Simulation summary

- silica [Ibam, orthorhombic]: r²SCAN average electronic contribution to the dielectric constant 2.34; vs experiment: SiO2 (α-quartz, P3121): electronic permittivity = 2.4
- Cd$_{2}$TeS [P3m1, trigonal]: r²SCAN+rVV10 and r²SCAN average electronic contribution to the dielectric constant 6.68